ErCoIn5 in P4/mmm | PBEsol | lattice parameter a: 4.502 Å | cell length c: 7.382 Å
Sc5Bi4Te in I4/m | r2SCAN | lattice parameter a: 9.461 Å | cell length c: 5.990 Å